r²SCAN+rVV10 run on a free-standing (001) film of 4 cation layers cut from polar orthorhombic (Pca21) ZrO2, polar axis c, with 2 H2O taken up on each face per 27 Å² cell, faces named by its polarization as cut (remark: not checked against measurements; the film left that phase as it relaxed, and what it became depends on the search) finished: mean bond length of O bound to 3 cations (at the polarization's positive face) = 2.10 Å, mean Bader charge of O bound to 3 cations (at the polarization's positive face) = -1.31 e, mean bond length of OH bound to 2 cations (at the polarization's positive face) = 2.21 Å, mean Bader charge of OH bound to 2 cations (at the polarization's positive face) = -0.70 e
r²SCAN+rVV10 run on free-standing (-101) slab of monoclinic (P21/c) Hf0.5Zr0.5O2 with 8 cation layers, layered Hf/Zr ordering, 5 adsorbed H2O per face, 35 Å² surface cell (remark: not checked against measurements) finished: mean bond length of O bound to 3 cations (at the surface) = 2.12 Å, mean Bader charge of O bound to 3 cations (at the surface) = -1.31 e, mean bond length of OH bound to 1 cation (at the surface) = 2.13 Å, mean Bader charge of OH bound to 1 cation (at the surface) = -0.69 e, mean bond length of OH bound to 2 cations (at the surface) = 2.20 Å, mean Bader charge of OH bound to 2 cations (at the surface) = -0.71 e